Simulation summary

Q: What does r2SCAN meta-GGA give for a P dopant on a Si site in orthorhombic PbSiGe2 (space group #25) (P doping level: 25%)?
A: The mean density of states in a window of roughly ±0.4 eV centred on EF is 0.166 states/eV per atom.

Task: estimate the DFT-LDA result for a 2D sheet of Y2C2IBr.
Answer: mean density of states in a window of roughly ±0.4 eV centred on EF 0.262 states/eV per atom

Task: estimate the PBE+D3(BJ) result for BiVSe4 (space group P-6m2).
Answer: mean density of states in a window of roughly ±0.4 eV centred on EF 0.613 states/eV per atom, spin polarisation in the vicinity of the Fermi level -5.06 % and highest spin moment of any atom 0.996 μ_B

Q: What does r2SCAN meta-GGA give for a neutral missing C atom in trigonal HfWCN (space group #156) (calculated in a cell of 36 atoms)?
A: The mean density of states in a window of roughly ±0.4 eV centred on EF is 0.377 states/eV per atom.

Task: estimate the DFT (PBE) result for a Pb dopant on a Ta site in trigonal TaNbC (space group #156) (Pb doping level: 11.1%).
Answer: mean density of states in a window of roughly ±0.4 eV centred on EF 0.368 states/eV per atom

Task: estimate the DFT (PBEsol) result for a W dopant on a Mo site in orthorhombic MoN (molybdenum mononitride) (space group #38) (25% W-doped, under -3% (10-10) epitaxial strain).
Answer: mean density of states in a window of roughly ±0.4 eV centred on EF 0.510 states/eV per atom

Q: What does DFT (PBEsol) give for zincblende SnGe?
A: The mean density of states in a window of roughly ±0.4 eV centred on EF is 0.067 states/eV per atom, the Hill-averaged shear modulus GH is 30.96 GPa, the modulus of elasticity (Hill average) is 77.60 GPa, the c11 is 81.96 GPa, the c12 is 37.61 GPa and the c44 is 38.72 GPa.

Q: What does r2SCAN meta-GGA give for a Ga dopant on a Ge site (next to 2 Ge and 2 Si) in monoclinic CGe4Si7 (space group #8) (Ga doping level: 12.5%)?
A: The mean density of states in a window of roughly ±0.4 eV centred on EF is 0.106 states/eV per atom.

Task: estimate the DFT (PBE) result for Sn3Ge2Si4C3 (space group Cm).
Answer: mean density of states in a window of roughly ±0.4 eV centred on EF 0.193 states/eV per atom and excess enthalpy over a mechanical mixture of Cm Ge5Si4C3 and Cm Sn5Si4C3 23.97 meV/atom

Task: estimate the r2SCAN meta-GGA result for a neutral missing Co atom in monoclinic CoNi2Si6 (space group #12) (calculated in a cell of 36 atoms).
Answer: mean density of states in a window of roughly ±0.4 eV centred on EF 0.228 states/eV per atom

Q: What does DFT (PBE) give for a Fe dopant on a Co site (site 2 of 2) in monoclinic LiCo2O4 (space group #10) (Fe doping level: 12.5%)?
A: The mean density of states in a window of roughly ±0.4 eV centred on EF is 0.537 states/eV per atom, the spin polarisation in the vicinity of the Fermi level is -62.09 %, the net μ_spin per cell is 4.997 μ_B and the highest spin moment of any atom is 1.830 μ_B.

Task: estimate the r2SCAN meta-GGA result for a neutral missing Mo atom in orthorhombic Zr2NbMoN4 (space group #25) (calculated in a cell of 32 atoms).
Answer: mean density of states in a window of roughly ±0.4 eV centred on EF 0.392 states/eV per atom

Q: What does r2SCAN+D3(BJ)-ATM give for a neutral missing Bi atom in monoclinic BiTaS4 (space group #8) (calculated in a cell of 36 atoms)?
A: The mean density of states in a window of roughly ±0.4 eV centred on EF is 0.211 states/eV per atom.

Task: estimate the r2SCAN+rVV10 result for TiZrS2Se2 (space group P-3m1).
Answer: mean density of states in a window of roughly ±0.4 eV centred on EF 0.298 states/eV per atom

Task: estimate the DFT (PBEsol) result for L12 Fe3Ni.
Answer: mean density of states in a window of roughly ±0.4 eV centred on EF 1.424 states/eV per atom, spin polarisation in the vicinity of the Fermi level 11.51 %, highest spin moment of any atom 1.859 μ_B, polarization-averaged intraband plasma energy 5.928 eV and directionally averaged resistivity–mean free path product 5.473 10⁻¹⁶ Ω m²

Q: What does DFT (PBEsol) give for trigonal Cu7Au2Zn3 (space group #150)?
A: The mean density of states in a window of roughly ±0.4 eV centred on EF is 0.292 states/eV per atom.

Q: What does DFT-LDA give for a Sn dopant on an Al site (site 4 of 5) in trigonal TaNbAl10 (space group #149) (Sn doping level: 10%) (remark: doubtful)?
A: The mean density of states in a window of roughly ±0.4 eV centred on EF is 0.329 states/eV per atom.

Q: What does AM05 give for hexagonal VGeH (space group #187)?
A: The mean density of states in a window of roughly ±0.4 eV centred on EF is 0.432 states/eV per atom.

Q: What does r2SCAN meta-GGA give for a Sb dopant on a Ta site in trigonal TaWS3Te (space group #156) (substituted fraction x = 1/4)?
A: The mean density of states in a window of roughly ±0.4 eV centred on EF is 0.266 states/eV per atom.

Task: estimate the SCAN result for a N dopant on a C site (site 3 of 5) in triclinic Si6C5Ge (space group #1) (substituted fraction x = 1/10).
Answer: mean density of states in a window of roughly ±0.4 eV centred on EF 0.116 states/eV per atom

Q: What does DFT (PBEsol) give for a neutral P vacancy (site 3 of 3) in Nb4AsP3 (space group Pmm2) (32-atom cell)?
A: The mean density of states in a window of roughly ±0.4 eV centred on EF is 0.371 states/eV per atom.

Q: What does r2SCAN meta-GGA give for Ti substituting for V in rock-salt VC (space group Fm-3m) (1 in 16)?
A: The mean density of states in a window of roughly ±0.4 eV centred on EF is 0.532 states/eV per atom.

Task: estimate the r2SCAN meta-GGA result for In substituting for Ge (site 4 of 5) in Ge5Si2C (space group P3m1) (5% In).
Answer: mean density of states in a window of roughly ±0.4 eV centred on EF 0.112 states/eV per atom

Q: What does r2SCAN meta-GGA give for rhombohedral InP3 (indium triphosphide) (space group #166) (remark: doubtful)?
A: The mean density of states in a window of roughly ±0.4 eV centred on EF is 0.103 states/eV per atom.